First-principles data

compound, symmetry, functional, volume [Å³ per atom]
trigonal ZnPbMgSe3, "P3m1, no. 156", BLYP, 31.5